| Formula | Space group | System | Method | Remark | Result |
|---|---|---|---|---|---|
| ordered Zr<sub>0.75</sub>Hf<sub>0.25</sub>Si | Pm, no. 6 | - | MACE-MPA-0 (machine-learned potential) | without LO-TO splitting | highest zone-center phonon 350 cm-1 |
| CaZrV<sub>2</sub>O<sub>8</sub> | I-4m2, no. 119 | - | LDA+U | - | theoretical band gap 2.63 eV |
| InGa<sub>2</sub>N<sub>3</sub> | I-4m2, no. 119 | -1.5% uniaxial strain parallel to [001] | r2SCAN | - | lattice constant a 3.309 Å; lattice constant c 13.90 Å; density 6.464 g/cm³; mean distance to the nearest neighbour 1.994 Å; shortest distance from N to its first shell of neighbours 1.965 Å; longest distance from N to its first shell of neighbours 2.134 Å |
| RbKPdBrCl<sub>3</sub> | Pm, no. 6 | - | PET-MAD-S 1.6 (machine-learned potential) | - | shear modulus (Hill average) 8.55 GPa; Young's modulus (Hill average) 21.23 GPa; highest zone-centre vibration of the computed cell 311.5 cm⁻¹; energy of mixing from RbKPdBr4 and RbKPdCl4 in the Pmmm structure -0.178 meV/atom; Poisson's ratio (Hill average) 0.242; longitudinal speed of sound in a polycrystal 2.841 km/s |